| compound | theory | remark | activation energy for migration of the Ga interstitial or interstitialcy along [-111] [eV] | activation energy for migration of the Ga interstitial or interstitialcy along [1-45] [eV] |
|---|---|---|---|---|
| grain boundary diffusion of Ga along the Σ7 (321)[-111] symmetric tilt boundary in fcc Al | PBEsol | the same calculation in r2SCAN missed its lab check; may depend on the cell's width | 0.78 | 0.78 |